{"formula": "amorphous SiO2 surface bearing 4.1 OH groups per nm²", "case": "bis(ethylcyclopentadienyl)ruthenium adsorbed on a full inhibitor layer of butyltrihydroxysilane (bound by Si(nBu)(OH)3 + H* → SiC4H11O2* + H2O; 2.8 per nm²), less one molecule per cell,, supercell area of 1.45 nm²", "xc": "r2SCAN+rVV10", "remark": "not checked against measurements; one patch of a glass that a learned potential made; the slab has a lower form", "non-dissociative adsorption energy (negative if bound) [eV]": -1.04}